OsWMoTe₄ (P-1) by PET-OMAD-S (machine-learned potential) -> shear modulus (Hill average) 22.45 GPa, Young's modulus (Hill average) 57.91 GPa, highest zone-centre vibration of the computed cell 265.6 cm⁻¹, energy of mixing from Mo2OsTe4 and W2OsTe4 in the P-1 structure -1.665 meV/atom, Poisson's ratio (Hill average) 0.290, longitudinal speed of sound in a polycrystal 2.842 km/s
TiYSi₂O₇ (C2) by MACE-MPA-0 (machine-learned potential) -> shear modulus (Hill average) 51.29 GPa, Young's modulus (Hill average) 135.4 GPa, Poisson's ratio (Hill average) 0.320
ZnRh₅Mo₄ (P4/mmm) by PET-MAD-S 1.6 (machine-learned potential) -> shear modulus (Hill average) 103.0 GPa, Young's modulus (Hill average) 267.4 GPa, elastic constant C11 387.0 GPa, elastic constant C12 96.76 GPa, elastic constant C13 176.0 GPa, elastic constant C33 308.9 GPa
Ga₃In₂PSb₄ (R3m) by DFT (PBEsol) -> shear modulus (Hill average) 24.98 GPa, Young's modulus (Hill average) 64.16 GPa, elastic constant C11 83.08 GPa, elastic constant C12 32.99 GPa, elastic constant C13 28.40 GPa, elastic constant C33 101.8 GPa
Co₄FeCr (P-1) by MACE-MPA-0 (machine-learned potential) -> shear modulus (Hill average) 91.65 GPa, Young's modulus (Hill average) 236.8 GPa, highest zone-centre vibration of the computed cell 241.7 cm⁻¹, energy of mixing from CrCo2 and FeCo2 in the Cmcm structure 10.79 meV/atom, Poisson's ratio (Hill average) 0.292, longitudinal speed of sound in a polycrystal 5.984 km/s
Pt2Co4Ni3IrAl10 (Cm) by MACE-MPA-0 (machine-learned potential) -> shear modulus (Hill average) 64.67 GPa, Young's modulus (Hill average) 174.0 GPa, highest zone-centre vibration of the computed cell 365.8 cm⁻¹, Poisson's ratio (Hill average) 0.346, longitudinal speed of sound in a polycrystal 5.735 km/s, transverse speed of sound in a polycrystal 2.785 km/s
LaRhGeO (P4/nmm) by MACE-MPA-0 (machine-learned potential) -> shear modulus (Hill average) 47.48 GPa, Young's modulus (Hill average) 124.3 GPa, elastic constant C11 186.8 GPa, elastic constant C12 90.27 GPa, elastic constant C13 73.76 GPa, elastic constant C33 140.3 GPa
Cu₂Ag₃ (P4mm) by PET-MAD-S 1.6 (machine-learned potential) -> shear modulus (Hill average) 32.76 GPa, Young's modulus (Hill average) 88.70 GPa, elastic constant C11 146.6 GPa, elastic constant C12 65.59 GPa, elastic constant C13 93.61 GPa, elastic constant C33 110.9 GPa
NiPd₂Co₂ (I4mm) by EAM (force field) -> shear modulus (Hill average) 54.88 GPa, Young's modulus (Hill average) 148.9 GPa, elastic constant C11 263.2 GPa, elastic constant C12 109.2 GPa, elastic constant C13 156.4 GPa, elastic constant C33 190.9 GPa
AlPt₃Mg₂ (Cmmm) by SevenNet-0 (machine-learned potential) -> shear modulus (Hill average) 33.51 GPa, Young's modulus (Hill average) 93.31 GPa, Poisson's ratio (Hill average) 0.392, longitudinal speed of sound in a polycrystal 4.013 km/s, transverse speed of sound in a polycrystal 1.690 km/s, elastic Debye temperature 227.8 K
PdIrGe₂ (Pmn2₁) by SevenNet-l3i5 (machine-learned potential) -> shear modulus (Hill average) 31.43 GPa, Young's modulus (Hill average) 87.69 GPa, Poisson's ratio (Hill average) 0.395, longitudinal speed of sound in a polycrystal 3.987 km/s, transverse speed of sound in a polycrystal 1.662 km/s, elastic Debye temperature 221.3 K
W2S3Se (R3m) by PET-MAD-S 1.6+D3(BJ) (machine-learned potential) -> shear modulus (Hill average) 42.75 GPa, Young's modulus (Hill average) 105.1 GPa, Poisson's ratio (Hill average) 0.230
NbPdGa (I4mm) by PET-MAD-S 1.6 (machine-learned potential) -> shear modulus (Hill average) 65.94 GPa, Young's modulus (Hill average) 175.1 GPa, elastic constant C11 254.9 GPa, elastic constant C12 117.3 GPa, elastic constant C13 139.2 GPa, elastic constant C33 226.1 GPa
CuWTi (P4/nmm) by EAM (force field) -> shear modulus (Hill average) 72.08 GPa, Young's modulus (Hill average) 185.7 GPa, elastic constant C11 225.1 GPa, elastic constant C12 112.0 GPa, elastic constant C13 114.7 GPa, elastic constant C33 187.1 GPa
PtCoNb₂Ge₂ (Pmc2₁) by SevenNet-l3i5 (machine-learned potential) -> shear modulus (Hill average) 62.54 GPa, Young's modulus (Hill average) 169.3 GPa, highest zone-centre vibration of the computed cell 272.4 cm⁻¹, energy of mixing from NbCoGe and NbPtGe in the Pnma structure 2.947 meV/atom, Poisson's ratio (Hill average) 0.353, longitudinal speed of sound in a polycrystal 5.104 km/s
Zn₂AgMg₄Sr (R-3m) by PET-MAD-S 1.6 (machine-learned potential) -> shear modulus (Hill average) 17.28 GPa, Young's modulus (Hill average) 44.71 GPa, elastic constant C11 75.78 GPa, elastic constant C12 25.19 GPa, elastic constant C13 22.28 GPa, elastic constant C33 45.02 GPa